We ran r²SCAN on a neutral Ge-on-Pd antisite (GePd) in PdMn$_{2}$Sc$_{3}$Ge$_{3}$ in Amm2, No. 38 (supercell size: 36 atoms, reference: pure elements) (remark: not the ground state; doubtful) and found that its E$_{form}$ is 1.76 eV.
We ran HSE06 on Ti4SiC2 in Cmcm and found that its formation energy is -0.93 eV/atom.
We ran GGA-PBEsol on Pb$_{4}$SrSe$_{5}$(010) surface in Immm, No. 71 (6.1-Å-thick slab) and found that its ionization energy is 4.30 eV.
Experimentally, undoped BaAl2S4 (cubic, Pa-3) has a band gap of 4.1 eV. We ran HSE06 on a neutral Al self-interstitial ($\mathrm{Al_{i}}$) in barium aluminum sulfide in P4/nbm, No. 125 (28-atom simulation cell) and found that its calculated max. energy gap near E$_{F}$ is 2.015 eV, its calculated E$_{LUMO}$ − E$_{HOMO}$ is 1.117 eV and its net spin magnetic moment per cell is 1 Bohr magnetons.
When SrMgZnAuGa2 in C2/m is calculated with BEEF-vdW, the DOS near E$_{F}$ (about ±0.4 eV) is 0.369 states/eV per atom.
We ran r²SCAN on AlWTi$_{2}$ in Fm$\bar{3}$m, No. 225 and found that its lattice parameter along the a axis is 6.337 angstrom.
We ran r²SCAN on Sc$_{2}$Y$_{3}$(001) surface in C2/c, No. 15 (8.3-Å-thick slab) and found that its DOS near E$_{F}$ (about ±0.2 eV) is 1.917 states/eV per atom.
We ran r²SCAN on Pd$_{2}$Ca$_{6}$Ge(10$\bar{1}$0) surface in P$\bar{6}$2m, No. 189 (20.1-Å-thick slab) and found that its electron work function is 2.75 eV.
We ran PET-MAD-S 1.6 (machine-learned potential) on PtPdLa$_{3}$Ge$_{2}$ in C2/c, No. 15 and found that its transverse sound velocity v$_{t}$ of the polycrystalline aggregate is 1.670 km s⁻¹ and its Debye temperature from elastic wave velocities is 189.9 K.
When CrNb$_{4}$Si$_{3}$(101) surface in I4/mcm, No. 140 (10.9-Å-thick slab) is calculated with SOGGA, the calculated energy gap is 0.00 eV.
When Ga$_{4}$Ta$_{2}$Sc(101) surface in I4/mmm, No. 139 (8.4-Å-thick slab) is calculated with r²SCAN, the DOS near E$_{F}$ (about ±0.2 eV) is 0.604 states/eV per atom.
We ran PET-OMAD-S (machine-learned potential) on an Al dopant on a Pb site (AlPb) (site 1 of 8) in Pb$_{8}$S$_{3}$Se$_{3}$Te$_{2}$ in Pm, No. 6 (1 out of 16) and found that its energy of substitution is -0.07 eV.
When a sheet of SnHf$_{2}$S$_{6}$ in P$\bar{3}$1m, No. 162 (number of layers: 1) is calculated with HSE06+D3, the CBM depth below vacuum is 5.58 eV.
We ran HISS on Fe$_{2}$BaSi$_{2}$(101) surface in I4/mmm, No. 139 (7.6-Å-thick slab) and found that its DOS near E$_{F}$ (about ±0.2 eV) is 0.303 states/eV per atom, its DOS spin polarization near E$_{F}$ is 73.46 % and its max. atomic spin moment m$_{s}$ is 2.939 Bohr magnetons.
We ran r²SCAN on VNb$_{8}$ in I4/mmm, No. 139 and found that its DOS near E$_{F}$ (about ±0.4 eV) is 1.394 states/eV per atom.
When Ta substituting for V (site 2 of 2) in NbV4B6 in Cmmm (1 in 16) is calculated with optB88-vdW (remark: doubtful: it includes the strain energy of another functional's geometry), the energy of substitution is 0.14 eV.
We ran HSE06 on In$_{2}$Ir$_{2}$Sr in P4/nmm, No. 129 and found that its DOS near E$_{F}$ (about ±0.4 eV) is 0.328 states/eV per atom.
When ZnCuScMg(110) surface in F$\bar{4}$3m, No. 216 (6.8-Å-thick slab) is calculated with HSE06 (remark: doubtful: it includes the strain energy of another functional's geometry), the specific surface energy is 1.28 J/m^2.
When the (110) surface of Ti2TaGe in P4/mmm (7.0 Å film) is calculated with HSE06, the electron work function is 4.51 eV.
When CsRbK2Na4Se4 in I4mm is calculated with PET-OMat-S (machine-learned potential), the volume per atom is 31.8 A^3/atom.
When AlRu$_{4}$Ti$_{3}$(100) surface in I4/mmm, No. 139 (10.7-Å-thick slab) is calculated with GGA-PBEsol, the electron work function is 4.61 eV.
When AlCo$_{3}$(11$\bar{2}$0) surface in P$\bar{6}$m2, No. 187 (3.8-Å-thick slab) is calculated with r²SCAN (remark: doubtful: it includes the strain energy of another functional's geometry), the specific surface energy is 2.17 J/m^2.
When a sheet of 1T-palladium diselenide (number of layers: 1) is calculated with PET-MAD-S 1.6 (machine-learned potential) (remark: doubtful: it includes the strain energy of another functional's geometry), the formation energy is -0.25 eV/atom.
When Al$_{2}$Ga$_{8}$N$_{4}$As$_{3}$P$_{3}$ in Pm, No. 6 is calculated with mBEEF (remark: doubtful: it includes the strain energy of another functional's geometry), the formation energy is -0.29 eV/atom.
When Sn$_{6}$Cu$_{4}$AuCo(100) surface in C2/m, No. 12 (18.7-Å-thick slab) is calculated with HSE06, the calculated energy gap is 0.00 eV.
We ran r²SCAN on a Ni dopant on a Pd site (NiPd) in Al$_{3}$Pd$_{2}$Ba in P6/mmm, No. 191 (1 out of 12) and found that its lattice parameter along the a axis is 5.809 angstrom, its c-axis length is 4.095 angstrom, its mean distance between the dopant and its 6 nearest neighbours is 2.578 angstrom and its relative variation of the volume per atom is -0.590 %.
When Co$_{2}$Fe$_{2}$Mn(001) surface in Fmmm, No. 69 (9.9-Å-thick slab) is calculated with PBEsol+DMFT, the calculated energy gap is 0.00 eV.
We ran vdW-DF3-opt2 on Mo$_{6}$Nb$_{5}$Ti(001) surface in Immm, No. 71 (13.5-Å-thick slab) and found that its DOS near E$_{F}$ (about ±0.2 eV) is 0.969 states/eV per atom.
We ran HISS on GaAgSc in Immm, No. 71 and found that its calculated energy gap is 0.00 eV.
When a sheet of Sb4S2SeTe3 in Cm (2 layers) is calculated with HSE06+D3(BJ), the calculated energy gap is 0.48 eV.
We ran r²SCAN on a neutral Fe-on-Ni antisite (FeNi) (next to 4 Fe, 4 Ni and 4 Pt) in Ni$_{3}$Pt$_{2}$Fe$_{3}$ in Pmmm, No. 47 (32-atom simulation cell) and found that its DOS near E$_{F}$ (about ±0.4 eV) is 0.571 states/eV per atom, its DOS spin polarization near E$_{F}$ is -53.50 %, its net spin magnetic moment per cell is 51.51 Bohr magnetons and its max. atomic spin moment m$_{s}$ is 3.275 Bohr magnetons.
When MgCaSrAsSb in Cmc2$_{1}$, No. 36 is calculated with HISS, the calculated energy gap is 1.84 eV.